First-principles data

r2SCAN+rVV10 run on VLi2NaSe4 (I-42m) finished: EFG tensor eigenvalue V_zz for Se = 5.35 ×10²¹ V/m², asymmetry parameter of the electric field gradient at Se = 0.37
r2SCAN+rVV10 run on C4H8ClF2NO2 (P2_1/c) finished: EFG tensor eigenvalue V_zz for N = 2.58 ×10²¹ V/m², asymmetry parameter of the electric field gradient at N = 0.14, absolute value of the nuclear quadrupole coupling constant of nitrogen = 1.28 MHz, highest N NQR frequency = 1.00 MHz, EFG tensor eigenvalue V_zz for Cl = 5.01 ×10²¹ V/m², asymmetry parameter of the electric field gradient at Cl = 0.09
r2SCAN meta-GGA run on Pd4BaAs6 (C2/c) finished: EFG tensor eigenvalue V_zz for Ba = -4.62 ×10²¹ V/m², asymmetry parameter of the electric field gradient at Ba = 0.66, absolute value of the nuclear quadrupole coupling constant of barium = 26.3 MHz, highest Ba NQR frequency = 14.1 MHz
r2SCAN meta-GGA run on Zn5Rh2Ca5 (C2/m) finished: EFG tensor eigenvalue V_zz for Rh = 4.28 ×10²¹ V/m², asymmetry parameter of the electric field gradient at Rh = 0.47
r2SCAN meta-GGA run on RbFeH4 (C2/m) finished: EFG tensor eigenvalue V_zz for Rb = 4.24 ×10²¹ V/m², asymmetry parameter of the electric field gradient at Rb = 0.09, absolute value of the nuclear quadrupole coupling constant of rubidium = 13.7 MHz, highest Rb NQR frequency = 6.85 MHz, EFG tensor eigenvalue V_zz for Fe = 7.75 ×10²¹ V/m², asymmetry parameter of the electric field gradient at Fe = 0.63
r2SCAN meta-GGA run on Zn2AuMgSr (Imm2) finished: EFG tensor eigenvalue V_zz for Sr = 3.95 ×10²¹ V/m², asymmetry parameter of the electric field gradient at Sr = 0.06, absolute value of the nuclear quadrupole coupling constant of strontium = 29.1 MHz, highest Sr NQR frequency = 4.85 MHz, EFG tensor eigenvalue V_zz for Mg = 0.48 ×10²¹ V/m², asymmetry parameter of the electric field gradient at Mg = 0.87
r2SCAN+rVV10 run on Bi2RhBa (Cmcm) finished: EFG tensor eigenvalue V_zz for Ba = -2.05 ×10²¹ V/m², asymmetry parameter of the electric field gradient at Ba = 0.97, absolute value of the nuclear quadrupole coupling constant of barium = 11.7 MHz, highest Ba NQR frequency = 6.70 MHz, EFG tensor eigenvalue V_zz for Rh = 1.49 ×10²¹ V/m², asymmetry parameter of the electric field gradient at Rh = 0.48
r2SCAN meta-GGA run on Sn4RhNiLa2 (Amm2) finished: EFG tensor eigenvalue V_zz for Ni = -1.42 ×10²¹ V/m², asymmetry parameter of the electric field gradient at Ni = 0.07, absolute value of the nuclear quadrupole coupling constant of nickel = 5.56 MHz, highest Ni NQR frequency = 2.78 MHz, EFG tensor eigenvalue V_zz for Rh = -0.94 ×10²¹ V/m², asymmetry parameter of the electric field gradient at Rh = 0.06
r2SCAN+U run on K3CaCe2O6 (C2/m) finished: EFG tensor eigenvalue V_zz for Ca = 2.89 ×10²¹ V/m², asymmetry parameter of the electric field gradient at Ca = 0.04, absolute value of the nuclear quadrupole coupling constant of calcium = 2.85 MHz, highest Ca NQR frequency = 0.610 MHz
r2SCAN+rVV10 run on BiAgSBr2 (Cmcm) finished: EFG tensor eigenvalue V_zz for Ag = -12.2 ×10²¹ V/m², asymmetry parameter of the electric field gradient at Ag = 0.19, EFG tensor eigenvalue V_zz for Bi = 36.2 ×10²¹ V/m², asymmetry parameter of the electric field gradient at Bi = 0.25, absolute value of the nuclear quadrupole coupling constant of bismuth = 369 MHz, highest Bi NQR frequency = 61.2 MHz
r2SCAN meta-GGA run on zirconium orthogermanate (I4_1/a) finished: EFG tensor eigenvalue V_zz for Zr = 1.23 ×10²¹ V/m², asymmetry parameter of the electric field gradient at Zr = 0.00, absolute value of the nuclear quadrupole coupling constant of zirconium = 5.22 MHz, highest Zr NQR frequency = 1.57 MHz, EFG tensor eigenvalue V_zz for Ge = 8.02 ×10²¹ V/m², asymmetry parameter of the electric field gradient at Ge = 0.00
r2SCAN meta-GGA run on AlFeCoS4 (P4_122) finished: EFG tensor eigenvalue V_zz for Al = -0.54 ×10²¹ V/m², asymmetry parameter of the electric field gradient at Al = 0.67, absolute value of the nuclear quadrupole coupling constant of aluminum = 1.92 MHz, highest Al NQR frequency = 0.536 MHz
r2SCAN meta-GGA run on Ti4TaRu (C2/m) finished: EFG tensor eigenvalue V_zz for Ta = 7.55 ×10²¹ V/m², asymmetry parameter of the electric field gradient at Ta = 0.58, absolute value of the nuclear quadrupole coupling constant of tantalum = 579 MHz, highest Ta NQR frequency = 120 MHz, EFG tensor eigenvalue V_zz for Ru = 5.58 ×10²¹ V/m², asymmetry parameter of the electric field gradient at Ru = 0.27
r2SCAN meta-GGA run on SrSiP2O8 (C2/m) finished: EFG tensor eigenvalue V_zz for Sr = -6.74 ×10²¹ V/m², asymmetry parameter of the electric field gradient at Sr = 0.18, absolute value of the nuclear quadrupole coupling constant of strontium = 49.7 MHz, highest Sr NQR frequency = 8.26 MHz, EFG tensor eigenvalue V_zz for Si = -1.77 ×10²¹ V/m², asymmetry parameter of the electric field gradient at Si = 0.29
r2SCAN+rVV10 run on C32H36Al2Cl2CrN2S2 (P-1) finished: EFG tensor eigenvalue V_zz for N = -6.76 ×10²¹ V/m², asymmetry parameter of the electric field gradient at N = 0.91, absolute value of the nuclear quadrupole coupling constant of nitrogen = 3.34 MHz, highest N NQR frequency = 3.27 MHz, EFG tensor eigenvalue V_zz for Cr = -4.92 ×10²¹ V/m², asymmetry parameter of the electric field gradient at Cr = 0.98
r2SCAN+rVV10 run on SnCdCaCl6 (P-31c) finished: EFG tensor eigenvalue V_zz for Ca = 0.50 ×10²¹ V/m², asymmetry parameter of the electric field gradient at Ca = 0.00, absolute value of the nuclear quadrupole coupling constant of calcium = 0.494 MHz, highest Ca NQR frequency = 0.106 MHz, EFG tensor eigenvalue V_zz for Cd = 0.30 ×10²¹ V/m², asymmetry parameter of the electric field gradient at Cd = 0.00
r2SCAN meta-GGA run on BePt2Lu (Cmcm) finished: EFG tensor eigenvalue V_zz for Lu = 7.99 ×10²¹ V/m², asymmetry parameter of the electric field gradient at Lu = 0.90, absolute value of the nuclear quadrupole coupling constant of lutetium = 674 MHz, highest Lu NQR frequency = 132 MHz, EFG tensor eigenvalue V_zz for Be = -0.30 ×10²¹ V/m², asymmetry parameter of the electric field gradient at Be = 0.08
r2SCAN meta-GGA run on Sn2GaSr3 (Pnma) finished: EFG tensor eigenvalue V_zz for Ga = 1.27 ×10²¹ V/m², asymmetry parameter of the electric field gradient at Ga = 0.42, absolute value of the nuclear quadrupole coupling constant of gallium = 5.26 MHz, highest Ga NQR frequency = 2.71 MHz
r2SCAN meta-GGA run on Y2RhSnSi (C2/m) finished: EFG tensor eigenvalue V_zz for Rh = 4.54 ×10²¹ V/m², asymmetry parameter of the electric field gradient at Rh = 0.02, EFG tensor eigenvalue V_zz for Sn = 14.1 ×10²¹ V/m², asymmetry parameter of the electric field gradient at Sn = 0.43, EFG tensor eigenvalue V_zz for Si = 2.85 ×10²¹ V/m², asymmetry parameter of the electric field gradient at Si = 0.94
r2SCAN+U run on NiCaO3 (R-3c) finished: EFG tensor eigenvalue V_zz for Ca = 2.24 ×10²¹ V/m², asymmetry parameter of the electric field gradient at Ca = 0.00, absolute value of the nuclear quadrupole coupling constant of calcium = 2.21 MHz, highest Ca NQR frequency = 0.474 MHz, EFG tensor eigenvalue V_zz for Ni = -0.94 ×10²¹ V/m², asymmetry parameter of the electric field gradient at Ni = 0.00
r2SCAN meta-GGA run on NaNbO2F2 (P21/c) finished: EFG tensor eigenvalue V_zz for Na = -0.66 ×10²¹ V/m², asymmetry parameter of the electric field gradient at Na = 0.58, absolute value of the nuclear quadrupole coupling constant of sodium = 1.65 MHz, highest Na NQR frequency = 0.868 MHz, EFG tensor eigenvalue V_zz for Nb = -4.94 ×10²¹ V/m², asymmetry parameter of the electric field gradient at Nb = 0.76
r2SCAN meta-GGA run on V4Hf3P4 (Immm) finished: EFG tensor eigenvalue V_zz for V = 2.05 ×10²¹ V/m², asymmetry parameter of the electric field gradient at V = 0.55, absolute value of the nuclear quadrupole coupling constant of vanadium = 2.58 MHz, highest V NQR frequency = 0.535 MHz
r2SCAN meta-GGA run on PdRuNiTa (Pmmm) finished: EFG tensor eigenvalue V_zz for Pd = 5.72 ×10²¹ V/m², asymmetry parameter of the electric field gradient at Pd = 0.18, absolute value of the nuclear quadrupole coupling constant of palladium = 91.4 MHz, highest Pd NQR frequency = 27.2 MHz
r2SCAN meta-GGA run on Bi2Ca2O2S3 (C2/m) finished: EFG tensor eigenvalue V_zz for Ca = 3.08 ×10²¹ V/m², asymmetry parameter of the electric field gradient at Ca = 0.09, absolute value of the nuclear quadrupole coupling constant of calcium = 3.04 MHz, highest Ca NQR frequency = 0.650 MHz, EFG tensor eigenvalue V_zz for Bi = -25.5 ×10²¹ V/m², asymmetry parameter of the electric field gradient at Bi = 0.18
r2SCAN+rVV10 run on RbSO2Br (Pmmn) finished: EFG tensor eigenvalue V_zz for Rb = 1.64 ×10²¹ V/m², asymmetry parameter of the electric field gradient at Rb = 0.55, absolute value of the nuclear quadrupole coupling constant of rubidium = 5.30 MHz, highest Rb NQR frequency = 2.78 MHz, EFG tensor eigenvalue V_zz for S = -17.3 ×10²¹ V/m², asymmetry parameter of the electric field gradient at S = 0.53
r2SCAN meta-GGA run on HgAgTlF6 (P4_2nm) finished: EFG tensor eigenvalue V_zz for Tl = 13.3 ×10²¹ V/m², asymmetry parameter of the electric field gradient at Tl = 0.14, EFG tensor eigenvalue V_zz for Ag = 3.41 ×10²¹ V/m², asymmetry parameter of the electric field gradient at Ag = 0.31
r2SCAN meta-GGA run on BaPd4Pt (Cmmm) finished: EFG tensor eigenvalue V_zz for Ba = 6.99 ×10²¹ V/m², asymmetry parameter of the electric field gradient at Ba = 0.15, absolute value of the nuclear quadrupole coupling constant of barium = 39.9 MHz, highest Ba NQR frequency = 20.0 MHz
r2SCAN+rVV10 run on cysteine (P2_1/c) finished: EFG tensor eigenvalue V_zz for N = 3.12 ×10²¹ V/m², asymmetry parameter of the electric field gradient at N = 0.16, absolute value of the nuclear quadrupole coupling constant of nitrogen = 1.54 MHz, highest N NQR frequency = 1.22 MHz, EFG tensor eigenvalue V_zz for S = -25.4 ×10²¹ V/m², asymmetry parameter of the electric field gradient at S = 0.61
r2SCAN meta-GGA run on MgCaSr (P4/nmm) finished: EFG tensor eigenvalue V_zz for Sr = 0.92 ×10²¹ V/m², asymmetry parameter of the electric field gradient at Sr = 0.00, absolute value of the nuclear quadrupole coupling constant of strontium = 6.79 MHz, highest Sr NQR frequency = 1.13 MHz, EFG tensor eigenvalue V_zz for Ca = -0.06 ×10²¹ V/m², asymmetry parameter of the electric field gradient at Ca = 0.00
r2SCAN meta-GGA run on HfZr2Ni2Pd2As4 (Pm) finished: EFG tensor eigenvalue V_zz for Hf = 13.4 ×10²¹ V/m², asymmetry parameter of the electric field gradient at Hf = 0.67, absolute value of the nuclear quadrupole coupling constant of hafnium = 1090 MHz, highest Hf NQR frequency = 222 MHz
r2SCAN meta-GGA run on Sc6Si2BiSe3 (C2/m) finished: EFG tensor eigenvalue V_zz for Si = -0.46 ×10²¹ V/m², asymmetry parameter of the electric field gradient at Si = 0.00, EFG tensor eigenvalue V_zz for Bi = -4.06 ×10²¹ V/m², asymmetry parameter of the electric field gradient at Bi = 0.51, absolute value of the nuclear quadrupole coupling constant of bismuth = 41.4 MHz, highest Bi NQR frequency = 6.76 MHz
r2SCAN+U+rVV10 run on VYCsCl6 (P312) finished: EFG tensor eigenvalue V_zz for V = -0.154 ×10²¹ V/m², asymmetry parameter of the electric field gradient at V = 0.00, absolute value of the nuclear quadrupole coupling constant of vanadium = 0.194 MHz, highest V NQR frequency = 0.042 MHz, EFG tensor eigenvalue V_zz for Cl = -5.09 ×10²¹ V/m², asymmetry parameter of the electric field gradient at Cl = 0.66